Computed values

formula, system, functional, remark, result
non-crystalline SiO₂ with free OH at an areal density of 1.4 nm⁻², "etch step (*O)SiF3 + HF(g) → *OH + SiF4(g) (HF breaking the last Si-O back bond; once the site has reacted with 2 HF), at the Si that starts bonded to F at 1.56, F at 1.57, F at 1.58 and O at 1.59 Å, whose 1.59 Å bond breaks, 1.45 nm² cell", r²SCAN+rVV10, "one patch of a glass that a learned potential made; one site of one small amorphous model; the surface is metastable, as it has a lower form", "top of the slab's occupied states relative to vacuum at the end of the step, with any evolved gas removed -7.47 eV; lowest unoccupied energy level of the slab relative to vacuum after the reaction step and removal of any gaseous product -1.81 eV; change in outward dipole moment per cell after the reaction step and removal of any gaseous product, relative to the surface before the step 0.40 e Å"
amorphous Si3N4 with 4.3 NH2 and 4.3 NH per nm², "etch step (*N)Si(OH)3 + H2O(g) → *NH + Si(OH)4(g) (H2O breaking the last Si-N back bond; once the site has reacted with 2 H2O), at the Si that starts bonded to O at 1.63, O at 1.64, O at 1.64 and N at 1.71 Å, whose 1.71 Å bond breaks, 1.16 nm² cell", r²SCAN+rVV10, "its edge-sharing tetrahedra may be unusually reactive; one patch of a glass that a learned potential made; one site of one small amorphous model; the surface is metastable, as it has a lower form", "top of the slab's occupied states relative to vacuum at the end of the step, with any evolved gas removed -4.64 eV; lowest unoccupied energy level of the slab relative to vacuum after the reaction step and removal of any gaseous product -0.82 eV; change in outward dipole moment per cell after the reaction step and removal of any gaseous product, relative to the surface before the step 0.27 e Å"
"Cl-covered Si₀.₅Ge₀.₅(100) surface (2×1, 1 Cl on each dimer atom)", "etch step (*Si)SiCl3 → *SiCl + SiCl2(g) (SiCl2 leaving; once the site has reacted with 2 Cl2), at the Si that starts bonded to Cl at 2.05, Cl at 2.05, Cl at 2.06 and Si at 2.46 Å, whose 2.06 Å bond breaks, whose 2.46 Å bond breaks, 1.22 nm² cell", r²SCAN+rVV10, "includes the strain of a crowded layer; its k-points omit Γ, so the gap may be too wide; may include the relief of strain in an etched pit; one random arrangement of the alloy", "top of the slab's occupied states relative to vacuum at the end of the step, with any evolved gas removed -6.37 eV; lowest unoccupied energy level of the slab relative to vacuum after the reaction step and removal of any gaseous product -4.77 eV"